Calculated properties

## pyridine adsorbed on AlN(10-10), with one F on each top Al and one H on each top N, intact molecule, surface coverage 1.08 nm^-2
r2SCAN+rVV10 results
remark: not checked against measurements
ΔE_ads (negative means binding): -0.68 eV

## amorphous oxide with a metal composition of In:Ga:Zn = 5:1:6, H atom (of a hydroxyl; nearest O at 0.975 and 1.91 Å; its O has In at 2.09 Å (which has 6 O), Zn at 2.12 Å (4 O), In at 2.34 Å (5 O)) at interstitial H (charge -1; as a hydroxyl; nearest metals Zn at 2.4 Å, In at 2.4 Å, Zn at 2.4 Å, In at 2.5 Å and Zn at 2.9 Å)
r²SCAN results
remark: such values missed their lab check, which had only other elements; a learned potential made the glass; the structure isn't a minimum in HSE06; it may ionize in a larger cell; metals trap two of the electrons, and in HSE06 such forms are almost never as stable as charge +1
²H QCC (C_Q): 0.266 MHz
EFG tensor asymmetry: 0.01

## Σ3 (111) symmetric tilt grain boundary about the [11̄0] axis in CsCl-type NiAl, with Mo substituting for Ni, solute concentration per unit boundary area: 3.52 nm⁻²
LAK + Landauer transport results
remark: the same calculation in r2SCAN missed its lab check on pure metals' clean boundaries; may not be converged
RA_doped − RA_clean: 0.425 fΩ m²
specific resistance: 1.14 fΩ m²
1 − T̄ (T̄ = mean electron transmission probability): 55.2 %
conductance per area from the Landauer formula: 0.4832 ×10¹⁵ S/m²

## BN [F-43m], N on B's site, charge +1, spin 1/2, about C3v symmetry
HSE results
N↑ − N↓ summed over all B atoms: 0.04 electrons
N↑ − N↓ summed over all N atoms: 0.96 electrons